Simulation summary

crystal	space group	system	theory	remark	result
cyclo-C(CH<sub>3</sub>)CH<sub>2</sub>CH<sub>2</sub>CH<sub>2</sub>CH<sub>2</sub> adsorption structure on Ir(111)	-	-	optB88-vdW//rev-vdW-DF2	the same calculation in rev-vdW-DF2 missed its lab check	formation energy referenced to gas-phase CH<sub>4</sub> and H<sub>2</sub> 3.73 eV
titanium(III) nitride (TiN)	#225	free-standing wire, 1.21 nm across and running along [110],, 36 atoms/cell, cell formula Ti<sub>18</sub>N<sub>18</sub>	RPBE on rescaled r2SCAN geometries	-	density of states at the Fermi level 0.280 states/(eV atom)
ordered inverse spinel dizinc stannate	#91	Ca on the Sn site	r2SCAN with HSE06 band edges	-	ZPL (h⁺ capture at q = -2) 1.67 eV; reorganization energy for hole capture by the q = -2 defect 0.35 eV; avg. phonon energy (h⁺ capture at q = -2) 55 meV; lower bound on the electron–phonon coupling strength (Huang–Rhys S) for hole capture at defect charge -2 6.4; classical barrier for nonradiative hole capture in charge state -2 1.24 eV; luminescence band width at room temperature for capture of a hole by the defect with charge -2 0.37 eV
monoclinic zirconium(IV) oxide	-	defect pair of Ge on the Zr site and a vacancy on the O sublattice, charge +2, on the O site with 3 Zr at 2.05 to 2.16 Å, atom: Ge with 5 O at 1.81 to 2.23 Å, part of the defect	r2SCAN ΔSCF	such values missed their lab check	Ge 2p binding energy minus that of germanium substituting for zirconium in charge state 0 0.59 eV; Ge 2p initial-state CLS vs. Ge_Zr (q = 0) 0.53 eV; final-state contribution to the Ge 2p core-level shift relative to Ge on the Zr site in charge state 0 0.06 eV
wurtzite AlN(0001) capacitor with short-circuited W(110) electrodes	-	monodomain ferroelectric 10 cation layers thick, bcc W strained to be commensurate with it, sharp interfaces	PBEsol on r2SCAN+rVV10 geometries	not checked against measurements	electric field across the film thickness (negative when opposing the polarisation) 3.6 MV/cm
(100) face of Si<sub>0.5</sub>Ge<sub>0.5</sub> with a dimer reconstruction of 2×1 periodicity and one chemisorbed chlorine per dimer atom	-	one impact of a neutral 25 eV Ar atom, incident along the normal, on a line that passes 0.53 Å from Cl 2.0 Å above the top and 1.22 Å from Ge at the top, slab at 0 K, at the moment of the greatest force on the projectile	r2SCAN molecular dynamics	one trajectory, not a mean	F<sub>net</sub> on the projectile 33.5 eV/Å; distance between the projectile and the nearest Cl atom 1.61 Å; depth of the projectile relative to the highest host atom (positive below, negative above) -3.23 Å; E<sub>kin</sub>,proj 6.99 eV
gaseous AlMe3(NHMe2)	-	name: (dimethylamine)trimethylaluminium	B2GP-PLYP-D3(BJ)//ωB97X-D3(BJ)	not checked against measurements	vertical ionization energy 8.84 eV; IP_ad 7.79 eV
indium gallium zinc oxide (InGaZnO<sub>4</sub>)	#10	defect pair of Al on the Zn site and a native O interstitial, Ga and Zn ordered in rows, charge 0, spin 1/2, about C1 symmetry, nucleus: Ga with 5 O at 1.82 to 2.18 Å, 1.82 Å from the atom with the most spin	r2SCAN on HSE06 geometries	this charge is never the stable one	⁶⁹Ga quadrupole coupling constant -36.8 MHz; spin-up minus spin-down electron count in the atom's Voronoi cell -0.006 electrons